First-principles data

Within r²SCAN + T-matrix and Boltzmann transport, a H_{P} center in InP (charge +2, H relaxed off the site, no free-carrier scattering) (remark: this method missed its lab check on dopants that give free carriers; the defect's scattering is probably a little low) is found to have a concentration of defects at which the phonon thermal conductivity at 300 K falls by 10% of 4.5e+17 per cm³ and a concentration of defects at which the phonon thermal conductivity at 300 K falls by 50% of 1.1e+19 per cm³. Within r2SCAN, an O atom (bonded to 4 In at 2.16 to 2.23 Å) in underdense amorphous InGaZnO4 of density 5.24 g/cm³ (defect-free, quenched sample 8) (remark: such values missed their lab check; a learned potential made the glass) is found to have a ¹⁷O QCC (C_Q) of 1.78 MHz and a η (EFG) of 0.84. Within harmonic transition-state theory on RPBE//rev-vdW-DF2, AlH(CH3)2Cl* → Al(CH3)2Cl* + H* on Al/Co-terminated CoAl(110) (remark: the barrier may be too low, as DFT didn't follow the whole path) is found to have a log10 of the forward rate coefficient in s⁻¹ at 200 °C of 8.9, a log10 of the forward rate coefficient in s⁻¹ at 300 °C of 9.5, a log10 of the forward rate coefficient in s⁻¹ at 400 °C of 9.9 and a log10 of the reverse reaction rate per site in s⁻¹ at unit coverages and 300 °C of 6.4. Within r²SCAN ΔSCF on r²SCAN+rVV10 geometries, a Ta atom (in C6H21HfN3O4Ta; bonded to 4 O, and to 2 O of the surface) of the adsorbed product of the step Ta-O-H* + Hf(NMe2)4 → Ta-O-Hf(NMe2)3* + HNMe2 (earlier: TaCl5 binds at O-H and loses Cl as HCl, then H2O replaces the grafted group's Cl with OH, releasing HCl (four times)) on α-cristobalite SiO2(101) with 4.9 Q³ silanols/nm² (coverage 0.61 per nm²) (remark: not checked against measurements; the product may have lower forms; less sure, as electrons probably drifted into a level that the hole pulls down; less sure for a transition metal in a compound) is found to have a Ta 4f7/2 core-level shift with respect to Ta bound to 5 Cl atoms in gaseous TaCl5 of -2.03 eV and a core-hole screening part of the Ta 4f7/2 CLS relative to Ta coordinated to 5 Cl in an isolated TaCl5 molecule of -0.32 eV. A Pt_{i} center in 4H-SiC (net spin 1 μB at charge +1 and 0 μB at charge 0) was studied in HISS, where its configuration coordinate displacement ΔQ for the +1/0 transition equals 2.36 amu^½ Å and its largest atomic displacement between the +1 and 0 charge states equals 0.20 Å. The removal of one surface atom as H2O(g) on hydroxylated anatase TiO2(001) with 4.7 terminal OH/nm² after adsorption of 6.2 HF/nm² (1.28 nm² cell) was studied in rev-vdW-DF2//r²SCAN+rVV10 (remark: not checked against measurements; a rebuilt layer, which a real surface needn't reach; an upper bound), where its removal energy at the easiest site found, with any ligands taken from the surface equals 0.85 eV. Within HSE06 on r²SCAN geometries (VASP), Cd on Al's site at the intrinsic stacking fault on (111) in AlSb [F-43m] (charge -1) (remark: not checked against measurements; uncertain by about 0.005 eV from the potential step across the fault) is found to have a dopant segregation energy at the site closest to the fault plane, taken from the side of the polar fault with the lower dopant energy, negative values meaning segregation is favored of -0.017 eV. nitrogen incorporated at one Al lattice site 4.7 Å beneath the Al-terminated (001) surface of CuAl2 (θ) (N relaxes off the site) was studied in r²SCAN+rVV10 on rescaled rev-vdW-DF2 geometries (remark: the same calculation in rev-vdW-DF2 missed its lab check on pure metals; metastable, as a structure with a displaced host atom lies lower), where its E_form(N_Al) with respect to NH3(g) − 3/2 H2(g) and solid Al equals 1.05 eV. Rh3In2S2 shandite (r2SCAN structure) was studied in HSE06 + Boltzmann transport with a constant mean free path (remark: the same calculation in r2SCAN missed its lab check), where its Hall carrier density at 295 K from the absolute value of the average Hall coefficient equals 1.16 ×10²² cm⁻³ and its Hall mobility at 295 K divided by the mean free path in nm equals 2.57 cm²/(V s). Within HSE06 on r²SCAN+rVV10 geometries, TiO2:Zn (rutile, 1 Zn_Ti + 1 V_O in 8 f.u.) (lowest arrangement found, stress-free, space group Cm) (remark: not checked against measurements) is found to have a calculated Eg of 3.8 eV. The V_{Zn}-Cu_{Zn} associate in ZnO (charge +1, spin 2, about C1 symmetry, nucleus: O with 3 Zn at 1.90 to 1.91 Å, 3.77 Å from the atom with the most spin) was studied in HSE06 (remark: the ground state is unsure; sensitive to the k-mesh), where its oxygen-17 hyperfine interaction tensor eigenvalue closest to zero equals 0.11 MHz, its ¹⁷O HFC principal value Aii (second largest in magnitude) equals -0.26 MHz, its oxygen-17 hyperfine interaction tensor eigenvalue farthest from zero equals -8.40 MHz and its core spin-polarisation contribution to A_iso(¹⁷O) equals 2.59 MHz. Within transition-state theory on CCSD(T)//PBE0-D3(BJ), the gas-phase reaction BiH2(NHtBu) → BiH2(NH2) + Me2C=CH2 (remark: not checked against measurements) is found to have a base-10 logarithm of the high-pressure limiting rate constant (in s⁻¹) at 200 °C of -14.3, a base-10 logarithm of the high-pressure limiting rate constant (in s⁻¹) at 300 °C of -9.5 and a base-10 logarithm of the high-pressure limiting rate constant (in s⁻¹) at 400 °C of -6.0. KAu4Sn2 [I-4c2] (r2SCAN structure) was studied in PBEsol, where its G/A (ballistic) across (001) equals 0.488 ×10¹⁵ S/m², its G/A (ballistic) across (100) equals 0.343 ×10¹⁵ S/m², its G/A (ballistic) across (110) equals 0.348 ×10¹⁵ S/m², its G/A (ballistic) across (101) equals 0.446 ×10¹⁵ S/m² and its G/A (ballistic) across (111) equals 0.423 ×10¹⁵ S/m². Within PBE0-D3(BJ)//ωB97X-D3(BJ), the gas-phase dissociative electron attachment e⁻ + cyclohexene → C6H9⁻ (SMILES [CH]1C=CCCC1) + H (remark: not checked against measurements) is found to have a reaction threshold energy from thermochemistry at 0 K of 3.25 eV. Within HSE06 (partly with r²SCAN force constants) + T-matrix and Boltzmann transport, a Br_{N} center in AlN (charge +2, no free-carrier scattering, 1e20 defects/cm³, 300 K, relaxation-time approximation) (remark: the same calculation in r2SCAN missed its lab check on dopants that give free carriers; the defect's scattering is probably a little low) is found to have a phonon frequency at 50% thermal conductivity accumulation of 2.9 THz and a phonon mean free path Λ corresponding to a normalized cumulative thermal conductivity of 50% of 440 nm. Within r²SCAN on r²SCAN+rVV10 geometries, a C atom (in C6H5S; bonded to H and 2 C, and to O of the surface) of reacted PhSH (split into C6H5S (on O and Ru) and H (on Ru)) on O-precovered Ru(0001) (0.25 ML, hcp sites, 2×2) (coverage 0.99 per nm²) (remark: other products may be lower) is found to have a Bader atomic charge q(C) in the electronic ground state of 0.64 e, an atoms-in-molecules (AIM) charge on C with the core vacancy present and its charge counted of -0.48 e and an increase in the adsorbate's Bader electron population with the core hole (an overestimate of the charge transfer) of 1.19. Within B2GP-PLYP-D3(BJ)//ωB97X-D3(BJ), gaseous NiO (name: nickel monoxide) (remark: not checked against measurements; the double hybrid and the other functionals disagree; spin-contaminated) is found to have an IE_v of 8.37 eV. Within ωB97M-V//r²SCAN+rVV10, the reaction Y* + 3 F* + 3 H2(g) → Y vacancy + YH3(g) + 3 HF(g) at a top Y atom (originally bonded to 8 F) on (010) YF3 surface (1.66 nm² cell) (remark: r2SCAN+rVV10 missed its lab check on which materials etch) is found to have an overall reaction energy per atom removed of 13.77 eV. the gas-phase dissociative electron attachment e⁻ + Rh(CO)(CNMe) → Rh(CNMe)⁻ + CO (CNMe: methyl isocyanide) was studied in r²SCAN-D4//ωB97X-D3(BJ) (remark: not checked against measurements), where its reaction threshold energy from thermochemistry at 0 K equals 1.04 eV. the bond scission of adsorbed CH3OH that gives CH3O* and H* on molybdenum (110) was studied in optB88-vdW//rev-vdW-DF2 (remark: not checked against measurements), where its reaction energy relative to isolated adsorbed species, without coadsorbate interactions equals -1.58 eV. Within r²SCAN-D4//ωB97X-D3(BJ), gaseous Ni(CO)2 (name: dicarbonylnickel) (remark: not checked against measurements; the double hybrid and the other functionals disagree) is found to have an IE_v of 8.44 eV, an EA_vert of 0.64 eV, an adiabatic electron affinity of 0.78 eV and a VDE (anion) of 0.96 eV. Within r2SCAN, an O atom (bonded to 1 In and 2 Ga; 3.72 Å from the defect) at an O vacancy (charge +2; the missing O was bonded to 2 In and 1 Ga; nearest metals In at 2.0 Å, In at 2.4 Å, Ga at 2.6 Å, Ga at 3.0 Å and Ga at 3.4 Å) in amorphous phase of In-Ga-Zn-O with 3:2:1 cation stoichiometry (remark: such values missed their lab check; a learned potential made the glass) is found to have a ¹⁷O QCC (C_Q) of 4.85 MHz and a η (EFG) of 0.51. the aqueous cleavage of the Ge-N bond of Ge(OH)3-NHGeH3 (a cluster model of germanium oxynitride) by F⁻ (3 further explicit waters, etchant at 1 mol/L, associative path) was studied in LC-ωPBE-D3(BJ)/SMD//B3LYP-D4 (remark: this method missed its lab check), where its Gibbs energy change ΔG for forming the prereaction complex from the separated reactants at 25 °C equals 27.8 kJ/mol, its G(TS1) − G(separated reactants) for Ge–F formation at 25 °C equals 39.6 kJ/mol, its relative free energy ΔG of the adduct IM1 at 25 °C (separated reactants taken as zero) equals 27.1 kJ/mol, its ΔG of TS2 vs. separated reactants (H transfer, 25 °C) equals 54.8 kJ/mol, its relative free energy at 25 °C of the adduct formed as the second intermediate, with the sum of the isolated reactants set to zero equals 50.4 kJ/mol and its G_rel of the 3rd intermediate (adduct, T = 25 °C, zero at isolated reactants) equals 39.2 kJ/mol. ZrCuSn [Pnma] (r2SCAN structure, axes b < a < c) was studied in HSE06, where its G/A (ballistic) across (001) equals 0.262 ×10¹⁵ S/m², its G/A (ballistic) across (100) equals 0.413 ×10¹⁵ S/m², its G/A (ballistic) across (010) equals 0.288 ×10¹⁵ S/m², its G/A (ballistic) across (110) equals 0.336 ×10¹⁵ S/m², its G/A (ballistic) across (101) equals 0.384 ×10¹⁵ S/m² and its G/A (ballistic) across (011) equals 0.286 ×10¹⁵ S/m².